Simulation summary

SrMg₁₀Ag₂ [Fmmm] by r2SCAN meta-GGA => resistivity × MFP, worst axis 14.5 ×10⁻¹⁶ Ω m²